a freestanding (110)-oriented ZrO2 thin film 7 cation layers thick, cut from the ferroelectric orthorhombic Pca2_1 phase (uncapped clean surfaces, c-axis polar) was studied in LDA on r2SCAN+rVV10 geometries (remark: not checked against measurements), where its E_surf (mean of both faces) equals 1.84 J m-2, its energy measured from that of the bulk P21/c monoclinic structure equals 650.8 meV per cation, its E_rel of the parent crystal (reference: bulk monoclinic P21/c) equals 40.1 meV per cation and its size of the vacuum-level shift from one face to the other equals 0.14 eV.
a freestanding (010)-oriented monoclinic Hf0.5Zr0.5O2 (P21/c) thin film with a thickness of 6 cation layers (clean (2×1) slab, Hf planes alternating with Zr planes) was studied in r2SCAN on r2SCAN+rVV10 geometries (remark: not checked against measurements), where its E_surf (mean of both faces) equals 1.46 J m-2, its energy measured from that of the bulk P21/c monoclinic structure equals 404.6 meV per cation and its size of the vacuum-level shift from one face to the other equals 0.02 eV.
brookite TiO2(100) (Pbca, free-standing slab, 5 cation layers) (pristine surface, indexed using lattice parameters 9.2, 5.4 and 5.1 Å) was studied in PBEsol on r2SCAN+rVV10 geometries (remark: not checked against measurements), where its E_surf (mean of both faces) equals 1.03 J m-2 and its size of the vacuum-level shift from one face to the other equals 0.16 eV.
a freestanding (111)-oriented monoclinic HfO2 (P21/c) thin film with a thickness of 5 cation layers (added O coverage of 4 per 49 Å² on each face, bound as peroxide) was studied in LDA on r2SCAN+rVV10 geometries (remark: not checked against measurements), where its E_surf (mean of both faces, relative to the crystal and free O2 at 0 K) equals 1.71 J m-2, its relative energy (references: bulk monoclinic P21/c and free O2, 0 K) equals 517.4 meV per cation, its energy of the peroxide-bearing film minus that of the bare film and the O2 consumed, per added O equals 0.047 eV and its size of the vacuum-level shift from one face to the other equals 0.00 eV.